HSE06 at r2SCAN's lattice gives the B self-interstitial in zinc-blende boron nitride (C2v-symmetric defect, net charge 0) a length of the defect's B-N bond of 1.274 Å.